Computed values

| Crystal | Symmetry | System | Theory | Remark | Result |
|---|---|---|---|---|---|
| cubic scandium trialuminide | Pm-3m | Rh_Al center | RPBE | not checked against measurements | formation energy relative to that of Rh's most stable site (extreme Al-rich limit, where a native defect costs no energy) 0.25 eV; formation energy relative to that of Rh's most stable site (extreme Sc-rich limit, where a native defect costs no energy) 0.00 eV; formation energy relative to that of Rh's most stable site (chemical potentials midway between their two extremes) 0.00 eV |
| orthorhombic nickel monosilicide | Pnma | Rh_Ni center | DFT (r2SCAN) | not checked against measurements | formation energy relative to that of Rh's most stable site (extreme Ni-rich limit, where a native defect costs no energy) 0.00 eV; formation energy relative to that of Rh's most stable site (extreme Si-rich limit, where a native defect costs no energy) 0.00 eV; formation energy relative to that of Rh's most stable site (chemical potentials midway between their two extremes) 0.00 eV |
| cubic nickel monoaluminide | Pm-3m | Rh_Ni center | DFT (PBEsol) | not checked against measurements | formation energy relative to that of Rh's most stable site (extreme Ni-rich limit, where a native defect costs no energy) 0.00 eV; formation energy relative to that of Rh's most stable site (extreme Al-rich limit, where a native defect costs no energy) 0.00 eV; formation energy relative to that of Rh's most stable site (chemical potentials midway between their two extremes) 0.00 eV |
| RuAl | Pm-3m | Rh on Al's site | RPBE | not checked against measurements | formation energy relative to that of Rh's most stable site (extreme Ru-rich limit, where a native defect costs no energy) 1.04 eV; formation energy relative to that of Rh's most stable site (extreme Al-rich limit, where a native defect costs no energy) 3.12 eV; formation energy relative to that of Rh's most stable site (chemical potentials midway between their two extremes) 2.08 eV |